Calculated properties

When Hf5CuPb3 (P6_3/mcm, no. 193) is calculated with PBEsol, the average DOS within approximately ±0.4 eV of the Fermi level is 0.717 states/eV per atom. When the (110) surface of PdCuAl2 (Fm-3m) (8.5 Å film) is calculated with HSE06, the work function is 4.77 eV. When a neutral Al monovacancy (site 1 of 7) in InAl7P2As6 (R3m, no. 160) (48-atom supercell, elemental reference states) is calculated with HSE06 (remark: doubtful: it includes the strain energy of another functional's geometry), the E_f is 5.12 eV. We ran BEEF-vdW on the (110) surface of ScIrCoGa (F-43m) (10.7 Å film) (remark: doubtful) and found that its spin polarization near the Fermi level is -20.32 %. When CoFePd3Ni3 (P4mm) is calculated with LDA, the average DOS within approximately ±0.4 eV of the Fermi level is 1.274 states/eV per atom, the spin polarization near the Fermi level is -67.32 % and the largest local spin magnetic moment μ_spin is 3.121 Bohr magnetons. When SrRhGeSi2 (I4mm, no. 107) is calculated with r2SCAN, the average DOS within approximately ±0.4 eV of the Fermi level is 0.363 states/eV per atom. When AgZnGa (110) (I4mm, no. 107) (film thickness 12.2 Å) is calculated with PBEsol, the average DOS within approximately ±0.2 eV of the Fermi level is 0.288 states/eV per atom. When HfPt2S2Se4 (C2/m, no. 12) is calculated with MS-PBEl (remark: doubtful: it includes the strain energy of another functional's geometry), the heat of formation is -0.70 eV atom⁻¹.